First-principles data

## gas-phase ion-pair formation e⁻ + NbF4(NEtMe) → NbF4⁻ + NEtMe⁺ (rearranged) + e⁻
PBE0-D3(BJ)//ωB97X-D3(BJ) results
remark: not checked against measurements
thermochemical onset at 0 K: 6.88 eV

## gas-phase dissociative ionization e⁻ + ZrCl4(NCMe) → ZrCl3(NCMe) + Cl⁺ + 2 e⁻, NCMe: acetonitrile
CCSD(T)//ωB97X-D3(BJ) results
remark: not checked against measurements
thermochemical onset at 0 K: 17.46 eV

## gas-phase ion-pair formation e⁻ + MgCl(NEtMe) → MgCl⁻ + NEtMe⁺ (rearranged) + e⁻
ωB97M-V//ωB97X-D3(BJ) results
remark: not checked against measurements
thermochemical onset at 0 K: 6.53 eV

## gas-phase dissociative ionization e⁻ + SiCl2(NEt2) → SiCl(NEt2) + Cl⁺ + 2 e⁻
CCSD(T)//ωB97X-D3(BJ) results
remark: not checked against measurements
thermochemical onset at 0 K: 15.52 eV

## the gas-phase dissociative ionization e⁻ + CoH(cod) → Co(cod)⁺ + H + 2 e⁻, cod: 1,5-cyclooctadiene
PBE0-D3(BJ)//ωB97X-D3(BJ) results
remark: not checked against measurements; the double hybrid and the other functionals disagree; a ground state's spin is unsure
thermochemical onset at 0 K: 7.86 eV

## gas-phase ion-pair formation e⁻ + Mo(NMe2)3 → Mo(NMe2)2⁻ + NMe2⁺ (rearranged) + e⁻
PBE0-D3(BJ)//ωB97X-D3(BJ) results
remark: not checked against measurements
thermochemical onset at 0 K: 8.65 eV

## gas-phase dissociative electron attachment e⁻ + VH(NHMe)3 → VH(NHMe)2⁻ + NHMe
ωB97M-V//ωB97X-D3(BJ) results
remark: not checked against measurements; unsure, as CCSD(T) disagrees
thermochemical onset at 0 K: 2.28 eV

## the gas-phase dissociative ionization e⁻ + Ru(CO)3(OH2) → Ru(CO)3⁺ + H2O + 2 e⁻
CCSD(T)//ωB97X-D3(BJ) results
remark: not checked against measurements; some of this molecule's thresholds have a large triples correction
thermochemical onset at 0 K: 8.52 eV

## the gas-phase ion-pair formation e⁻ + Si(GeH3)(NMe2)3 → Si(GeH3)(NMe2)2⁻ + NMe2⁺ (rearranged) + e⁻
B2GP-PLYP-D3(BJ)//ωB97X-D3(BJ) results
remark: not checked against measurements
thermochemical onset at 0 K: 8.45 eV

## gas-phase dissociative electron attachment e⁻ + NiMe2(cod) → NiMe(cod) + CH3⁻, cod: 1,5-cyclooctadiene
r²SCAN-D4//ωB97X-D3(BJ) results
remark: not checked against measurements
thermochemical onset at 0 K: 2.14 eV

## gas-phase dissociative ionization e⁻ + Co(CO)(NO)(thf) → Co(CO)(NO)⁺ + THF + 2 e⁻, thf: tetrahydrofuran
B2GP-PLYP-D3(BJ)//ωB97X-D3(BJ) results
remark: not checked against measurements
thermochemical onset at 0 K: 7.76 eV

## gas-phase ion-pair formation e⁻ + ScCl2(NEt2) → ScCl(NEt2)⁺ + Cl⁻ + e⁻
r²SCAN-D4//ωB97X-D3(BJ) results
remark: not checked against measurements
thermochemical onset at 0 K: 7.41 eV

## MoFCl$_4$⁻ formation by electron attachment to gas-phase MoFCl$_5$ with loss of a neutral chlorine atom
CCSD(T)//ωB97X-D3(BJ) results
remark: not checked against measurements; a large triples correction
thermochemical onset at 0 K: -2.75 eV

## the gas-phase ion-pair formation e⁻ + SiMe3(CH2tBu) → SiMe3⁻ + CH2tBu⁺ (rearranged) + e⁻
CCSD(T)//ωB97X-D3(BJ) results
remark: not checked against measurements
thermochemical onset at 0 K: 9.48 eV

## gas-phase dissociative ionization e⁻ + RuH(iPr-amd)(CO)2 → RuH(iPr-amd)(CO)⁺ + CO + 2 e⁻, iPr-amd: N,N'-diisopropylacetamidinato
B2GP-PLYP-D3(BJ)//ωB97X-D3(BJ) results
remark: not checked against measurements
thermochemical onset at 0 K: 9.02 eV

## gas-phase dissociative electron attachment e⁻ + Sc(NH2)(OEt)2 → Sc(NH2)(OEt)⁻ + OEt
PBE0-D3(BJ)//ωB97X-D3(BJ) results
remark: not checked against measurements; a structure keeps a stray imaginary mode
thermochemical onset at 0 K: 4.21 eV